Computed values

Within r2SCAN, Hf₅BN₄ (I4/m, no. 87) is found to have a lattice parameter a of 7.242 Å, a cell parameter along the c axis of 4.554 Å, a D_calc of 13.34 g cm⁻³, a nearest-neighbor distance averaged over all atoms of 2.263 Å and a mean nearest-neighbour (NN) distance of hafnium for a coordination number of 6 of 2.286 Å.